Formula & Symmetry & System & Functional & Remark & Result \\
\hline
a-InGaZnO4 model prepared by cooling at 3 K/ps & - & O atom (bonded to 1 In, 2 Ga and 1 Zn at 1.93 to 2.28 Å), defect-free, melt-quenched sample 3 & r2SCAN meta-GGA & such values missed their lab check; a learned potential made the glass & C_Q(¹⁷O) 3.45 MHz; η_Q 0.57 \\
Si segregated at the Σ3 (112)[1-10] symmetric tilt grain boundary in fcc Al & - & segregation site: most open Al, boundary area per solute atom = 0.78 nm² & r2SCAN meta-GGA & this method missed its lab check & E_seg vs. substitutional solute in bulk Al (E_seg < 0: segregation favored) -0.11 eV \\
splitting of SiF3–CH3 (a cluster mimicking low-k organosilica) at the Si–C bond by HF2⁻ under aqueous conditions & - & 6 extra explicit H2O, [etchant] = 1 M, associative pathway & PBE0-D3(BJ)/SMD//B3LYP-D4 & this method missed its lab check & complexation free energy at 25 °C (reactant complex minus separated reactants) 33.9 kJ mol⁻¹; ΔG of the first intermediate (adduct) vs. separated reactants at 25 °C 10.3 kJ mol⁻¹; Gibbs free energy ΔG at 25 °C of the second transition state, in which the Si–F bond forms and hydrogen is transferred, referenced to infinitely separated reactants 42.4 kJ mol⁻¹; second-intermediate free energy referenced to the free reactants (adduct, 25 °C) 32.1 kJ mol⁻¹; Gibbs energy of the third transition state relative to the separated reactants (Si-C breaks and H transfer, 25 °C) 115.0 kJ/mol; product-complex free energy at 25 °C, referenced to the free reactants -80.7 kJ mol⁻¹ \\
5-layer stack of WSe2 in AbA BcB CbC AcA CaC stacking & - & stacking listed bottom to top, anions in uppercase & HSE06 on r2SCAN+rVV10 geometries & not checked against measurements & average electrostatic potential at the atoms of layer 2 relative to those of layer 1 (layers numbered from the bottom) -36.4 mV; average electrostatic potential at the atoms of layer 3 relative to those of layer 2 (layers numbered from the bottom) 0.1 mV; average electrostatic potential at the atoms of layer 4 relative to those of layer 3 (layers numbered from the bottom) 44.4 mV; average electrostatic potential at the atoms of layer 5 relative to those of layer 4 (layers numbered from the bottom) -7.2 mV \\
HfWSi & #62 & r2SCAN-optimized geometry with lattice parameters b < a < c & r2SCAN + Boltzmann transport with a constant relaxation time & this method missed its lab check on Hall coefficients for a constant mean free path; a component's sign depends on the scattering that is assumed & low-field Hall coefficient R_0 for H ∥ a at T = 295 K -1.37 ×10⁻¹⁰ m³/C; ordinary R_H at 295 K (H ∥ b, low-field limit, negative if electron-like) -6.09 ×10⁻¹⁰ m³/C; low-field ordinary Hall coeff. (295 K, B ∥ c, n-type negative) 0.240 ×10⁻¹⁰ m³/C; direction-averaged ordinary low-field Hall coefficient R_H at 295 K (negative for electrons) -2.40 ×10⁻¹⁰ m³/C \\
F-loss channel forming MoF2Cl3⁻ in DEA to gaseous MoF3Cl3 & - & - & ωB97M-V//ωB97X-D3(BJ) & not checked against measurements; unsure, as CCSD(T) disagrees & thermodynamic threshold (T = 0 K) -1.36 eV \\
α-quartz SiO2 & P3221 & Cd on Si's site & HSE06 hybrid DFT & - & ZPL position for electron capture by a center of charge -1 4.60 eV; relaxation energy for electron capture in charge state -1 0.93 eV; average phonon energy ⟨ħω⟩ for electron trapping at a defect of charge -1 98 meV; classical electron capture barrier for charge state -1 3.62 eV; luminescence peak if a centre of charge -1 captures an electron radiatively 3.67 eV; emission FWHM at 300 K for electron capture in charge state -1 0.73 eV \\
amorphous ternary oxide containing indium and gallium in a mole ratio of 1 to 2 & - & O atom (bonded to 2 In and 1 Ga; 2.92 Å from the defect) at interstitial H (charge +1; as a hydroxyl; nearest metals Ga at 2.3 Å, In at 2.5 Å, Ga at 2.7 Å, Ga at 2.8 Å and In at 3.1 Å) & r2SCAN meta-GGA & such values missed their lab check; a learned potential made the glass & C_Q(¹⁷O) 5.12 MHz; η_Q 0.23 \\
electron-impact ion-pair formation from gas-phase SnH2I giving SnHI⁺ and H⁻ & - & - & r2SCAN-D4//ωB97X-D3(BJ) & not checked against measurements & thermodynamic threshold (T = 0 K) 9.58 eV \\
fluorinated bixbyite In2O3(111), with 3.4 bridging F per nm², after replacing 1.1 O per nm² by 2 F each & - & reaction O(surface) + F2(g) → 2 F(surface) + 1/2 O2(g), 1.78 nm² surface cell & rev-vdW-DF2//r2SCAN+rVV10 & not checked against measurements & ΔE_r averaged over coverage from 0 to this value -4.16 eV \\
clean Si(100)-p(2×2) with buckled dimers & - & Si atom (bonded to F and 3 C) of intact adsorbed SiMe3F, adsorbed at a surface density of 0.85 × 10¹⁴ per cm² & r2SCAN+rVV10 & at best metastable, as a reacted form is lower & Si-F bond distance 1.70 Å; smallest bond length d(Si–C) 1.84 Å; d_max(Si–C) 1.85 Å; perpendicular height above the outermost heavy atom of the adsorbate-free substrate 2.7 Å \\
zinc-blende GeSi & #216 & point defect Ca(Si), ordered configuration, 1×10²⁰ cm⁻³ neutral defects, Ca displaced from the lattice site on relaxation & HSE06 (partly with r2SCAN force constants) + T-matrix and Boltzmann transport & the same calculation in r2SCAN missed its lab check; rough, as its electronic state depends on the k-points; the real, disordered material conducts heat much less well; rough, as it relaxed to another structure than r2SCAN's; that move may be an artifact of one k-point; rough, as its distortion may be an artifact of one k-point & mean phonon-defect scattering rate at 0.5 THz (mass perturbation only) 0.00026 ns⁻¹; mean phonon-defect scattering rate at 1 THz (mass perturbation only) 0.0044 ns⁻¹; mean phonon-defect scattering rate at 1.5 THz (mass perturbation only) 0.026 ns⁻¹; mean phonon-defect scattering rate at 2 THz (mass perturbation only) 0.11 ns⁻¹; mean phonon-defect scattering rate at 3 THz (mass perturbation only) 1.5 ns⁻¹; mean phonon-defect scattering rate at 4 THz (mass perturbation only) 1.3 ns⁻¹ \\
HF adsorbed on Si-terminated hexagonal MoSi2(10-11) & - & - & detailed balance with unit sticking on RPBE//rev-vdW-DF2 & the same calculation in rev-vdW-DF2 missed its lab check on binding energies & lg(k_des/s⁻¹) at T = 200 °C 13.3; lg(k_des/s⁻¹) at T = 300 °C 13.3; lg(k_des/s⁻¹) at T = 400 °C 13.3 \\
amorphous Ta2O5 film surface with an areal OH density of 4.7/nm² & - & reaction HfCl4 → HfCl3* + Cl*, in-plane cell area 1.27 nm², pressure of the gas 10 Pa & transition-state theory on r2SCAN+rVV10 & this method missed its lab check on sticking probabilities; an unconfirmed saddle; one patch of a glass that a learned potential made; the product can fall back, so it assumes a further step that takes 1 s; the slab has a lower form; with estimated vibrations & log10 of the net turnover frequency in s⁻¹ at 150 °C, neglecting competing reactions -1.0; log10 of the net turnover frequency in s⁻¹ at 250 °C, neglecting competing reactions -1.0; log10 of the net turnover frequency in s⁻¹ at 350 °C, neglecting competing reactions -1.0; log10 of the net turnover frequency in s⁻¹ at 450 °C, neglecting competing reactions -1.1 \\
free pair of neutral calcium and germanium atoms & - & zero of energy at infinitely separated atoms, lowest electronic state obtained & scalar-relativistic PBE0 & not checked against measurements & energy relative to the separated atoms at R = 1.8 Å 4.286 eV; energy relative to the separated atoms at R = 2 Å 1.744 eV; energy relative to the separated atoms at R = 2.2 Å 0.071 eV; energy relative to the separated atoms at R = 2.4 Å -1.010 eV \\
clean (0001) surface of ruthenium & - & band of the up-and-down vibration of H bonded to three Ru (one mode per cell) at the reacting site after the step H2O → OH* + H* (H2O dissociates at a bond to H), cell area 1.0 nm² & DFT (PBEsol) & such values missed their lab check in r2SCAN+rVV10; the product may have lower forms & vibrational frequency in the harmonic approximation 1144 cm^-1 \\